{"formula": "Rh thermal ALD on Rh(111) with Rh(acac)(COD) as the precursor and O2 as the co-reactant", "case": "doses: 10 Pa for 2 s then 100 Pa for 10 s, with 5 s purges, acac: acetylacetonate, cod: 1,5-cyclooctadiene", "xc": "a mean-field microkinetic model on optB88-vdW//rev-vdW-DF2 (worse than guessing on published processes)", "remark": "this model missed its lab check; the model has no sink for the precursor's carbon, so any that stays limits growth; self-limited growth", "net Rh growth per cycle (200 °C) [atoms/nm²]": 1.1, "net Rh growth per cycle (300 °C) [atoms/nm²]": 1.9, "net Rh growth per cycle (400 °C) [atoms/nm²]": 2.1}